r²SCAN on HSE06 geometries run on monoclinic hafnium oxide, Sc–C complex (Sc_Hf–C_O), charge +1, spin 1, on the O site with 3 Hf at a mean 2.08 Å, about C1 symmetry, nucleus: Hf with 6 O at 2.04 to 2.27 Å and 1 C at 2.46 Å, 2.46 Å from the atom with the most spin (remark: the ground state is unsure; the isotropic part lacks core polarization) finished: A_iso(¹⁷⁷Hf) = 46.8 MHz, dipolar ¹⁷⁷Hf hyperfine coupling constant T (A∥ = a_iso + 2T) = 4.37 MHz